zinc-blende InP (F-43m), Cu on In's site, net spin 2 μB at charge 0 and 1 μB at charge -1 by r2SCAN (remark: this method missed its lab check) -> (-/0) acceptor level above the valence band 0.23 eV, (-/0) acceptor level below the conduction band 0.80 eV [lab value: InP (F-43m): defect level above the valence band 0.06 eV (for Cu, acceptor)]
monoclinic Ga2O3, N–Ge complex (NO–GeGa), lowest-energy configuration for each charge state by r2SCAN (remark: the pair may not be bound; its two charges lie on unlike sites or axes; one charge would lose its carrier to a band; not checked against measurements) -> (+/2+) double donor level above the valence band -0.03 eV, pressure derivative of the (+2/+1) level position above the valence-band maximum -6 meV/GPa, pressure coefficient of the (+2/+1) transition level relative to the conduction band, as depth below the CBM 51 meV/GPa
adatom of Ni on free-standing puckered monolayer GeS by r2SCAN+rVV10+SOC (remark: an unsure charge correction; such values missed their lab check) -> (2-/-) double acceptor level above the valence band 1.97 eV, (2-/-) double acceptor level below the conduction band -0.02 eV, defect level ε(-1/-2) with respect to the vacuum level -3.36 eV
t-HfO2, Rh-on-Hf substitution (RhHf) by r2SCAN with HSE06 band edges (remark: less sure for a partly filled d or f shell; a charge may not be stable; the host's gap may be too narrow) -> (0/+) donor level above the valence band 1.61 eV, (0/+) donor level below the conduction band 4.75 eV, (2-/-) double acceptor level above the valence band 3.35 eV, (2-/-) double acceptor level below the conduction band 3.02 eV, (3-/2-) triple acceptor level above the valence band 3.58 eV, (3-/2-) triple acceptor level below the conduction band 2.79 eV
normal spinel Al2MgO4, Ni in an interstitial position (Ni_i) by DD-RSH-CAM (remark: a lower state may be missing; less sure for a partly filled d or f shell; the carriers may be the host's own; a charge may not be stable; the host's gap may be too wide; this method missed its lab check) -> (3+/4+) transition level above the valence band 0.46 eV, (3+/4+) transition level below the conduction band 8.78 eV, (2+/3+) triple donor level above the valence band 0.75 eV, (2+/3+) triple donor level below the conduction band 8.48 eV
zinc-blende ZnSe (F-43m), Fe on Zn's site, net spin 5 μB at charge +1 and 4 μB at charge 0 by DD-r2SCAN -> (0/+) donor level above the valence band 0.58 eV, (0/+) donor level below the conduction band 2.23 eV [lab value: ZnSe (F-43m): defect level above the valence band 1.25 eV (for Fe, donor (0/+), substitutional on cation site)]
LiNbO3-type TaLiO3, Co-on-Li substitution (CoLi) by G0W0 from r2SCAN + r2SCAN relaxation energies (remark: less sure for a partly filled d or f shell; the host's gap is unsure; not converged with the cell's size; not checked against measurements) -> (2+/3+) triple donor level above the valence band 1.32 eV
α-GeSe (Pnma, No. 62), Pt-on-Ge substitution (PtGe) by HSE06 (remark: spin-orbit coupling matters here, and is left out; less sure for a partly filled d or f shell) -> (2-/0) transition level above the valence band 0.87 eV, (2-/0) transition level below the conduction band 0.50 eV